{"formula": "α-cristobalite SiO2(101) with 4.9 single silanols per nm²", "case": "etch step (*O)3Si(OCH3) + HF(g) + H2O(g) → (*O)2SiF(OCH3) + *OH + H2O(g) (HF breaking the Si-O back bond, with H2O as the proton's relay), 1.63 nm² cell", "xc": "RPBE//r2SCAN+rVV10", "remark": "r2SCAN+rVV10 missed its lab check on barriers", "activation barrier (from the adsorbed state) [eV]": 1.50, "transition-state energy (relative to the separated reactants) [eV]": 0.62}